With a mean-field microkinetic model on r2SCAN+rVV10//rev-vdW-DF2 (worse than guessing on published processes), we obtain for thermal atomic layer deposition of Ir by exposing Ir(111) to (η⁵-C₅H₄Et)Ir(η⁴-1,3-C₆H₈), O2 and NH3 in that order (doses: 10 Pa for 2 s then 100 Pa for 10 s then 100 Pa for 10 s, with 5 s purges, chd: 1,3-cyclohexadiene) (remark: this model missed its lab check; the model has no sink for the precursor's carbon, so any that stays limits growth; self-limited growth, with solid C favoured) a net Ir loading per cycle at T = 300 °C of 0.28 atoms/nm².